Calculated properties

Q: What does r²SCAN+rVV10 give for a top Sn atom (originally bonded to 6 F) carrying 1 NMe2 (the surface has 1 F fewer) on (001) surface of SnF₄ (1.65 nm² cell)?
A: The Bader charge of the Sn atom is 2.61 e, the total net charge on the ligands (Bader) is -0.28 e, the outward displacement of the Sn atom is 0.13 Å, the shortest Sn–surface bond length is 2.07 Å and the residual coordination number of the Sn atom to the surface is 4.

Q: What does r2SCAN give for Sn on Bi's site in Aurivillius-phase SrBi2Ta2O9 (space group Cmc21)?
A: The Bader charge on Sn for defect charge state q = +1 is 2.50 e and the Bader charge on Sn for defect charge state q = -1 is 1.45 e.

Q: What does r²SCAN+rVV10 give for a top Sn atom (originally bonded to 5 O) carrying 1 acnac (the surface has 1 H on its O atoms; acnac = 4-iminopent-2-en-2-olate) on bare rutile SnO2(110) (1.29 nm² cell) (remark: sensitive to the slab's thickness)?
A: The Bader charge of the Sn atom is 2.62 e, the total net charge on the ligands (Bader) is -0.54 e, the outward displacement of the Sn atom is 0.12 Å, the shortest Sn–surface bond length is 2.04 Å and the residual coordination number of the Sn atom to the surface is 5.

Task: estimate the r2SCAN result for Sn on Si's site in HfSiO4 (space group I41/amd).
Answer: Bader charge on Sn for defect charge state q = 0 2.49 e and Bader charge on Sn for defect charge state q = -2 1.44 e

Q: What does r2SCAN give for a Sn dopant on a Si site (Sn_Si) in zinc blende GeSi?
A: The Bader charge on Sn for defect charge state q = 0 is 0.34 e.

Task: estimate the r2SCAN result for a Sn dopant on an As site (Sn_As) in zinc blende AlAs (space group F-43m, #216) (remark: this charge state isn't settled).
Answer: Bader charge on Sn for defect charge state q = +1 -1.40 e

Q: What does r2SCAN give for a Sn dopant on a Li site (Sn_Li) in ferroelectric LiNbO₃?
A: The Bader charge on Sn for defect charge state q = +3 is 2.58 e and the Bader charge on Sn for defect charge state q = +1 is 1.58 e.

Task: estimate the r2SCAN result for a Sn dopant on a Ga site (Sn_Ga) in wurtzite GaN (space group P6₃mc, #186).
Answer: Bader charge on Sn for defect charge state q = +1 2.08 e